Computed values

| compound | system | theory | remark | log10 of the bimolecular rate constant in cm³/(molecule·s) at 100 °C (high-pressure limit) | log10 of the bimolecular rate constant in cm³/(molecule·s) at 200 °C (high-pressure limit) | log10 of the bimolecular rate constant in cm³/(molecule·s) at 300 °C (high-pressure limit) | log10 of the bimolecular rate constant in cm³/(molecule·s) at 400 °C (high-pressure limit) |
|---|---|---|---|---|---|---|---|
| the gas-phase reaction Si(CH3)2(N(CH3)2)2 + cyclo[CH2SiH2CH2SiH2] → Si(CH3)2(N(CH3)2)(CH2SiH2CH2SiH2N(CH3)2) | second reactant: a molecular model of a carbosilane ring of two Si; surface modeled: a low-k organosilicate | transition-state theory with Eckart tunneling on PW6B95-D3(BJ)//ωB97X-D3(BJ) | not checked against measurements | -38.0 | -33.6 | -30.7 | -28.6 |
| gas-phase oxidative addition Ir(hfac)(CO) + NH3 → IrH(hfac)(NH2)(CO) | hfac: hexafluoroacetylacetonate | transition-state theory with Eckart tunneling on PBE0-D3(BJ)//ωB97X-D3(BJ) | the same calculation in ωB97M-V missed its lab check on rates; in ωB97M-V at 300 °C it's limited by collisions, so only an upper bound; overstated, as the saddle lies below the reactants; may be far slower at low pressure; the pair may be trapped as a complex | -9.3 | -9.2 | -9.2 | -9.2 |
| NbCl5 + HI → NbCl4I + HCl (gas-phase protonolysis) | - | transition-state theory with Eckart tunneling on PW6B95-D3(BJ)//ωB97X-D3(BJ) | the same calculation in ωB97M-V missed its lab check on rates | -16.6 | -15.9 | -15.3 | -14.9 |
| vapor-phase conversion of Ru(CO)4 into RuH(NH2)(CO)4 via NH3 oxidative addition | - | transition-state theory with Eckart tunneling on CCSD(T)//ωB97X-D3(BJ) | the same calculation in ωB97M-V missed its lab check on rates; may be far slower at low pressure; its basis overbinds saddles with such heavy atoms, so the barrier is probably too low | -24.1 | -21.9 | -20.4 | -19.3 |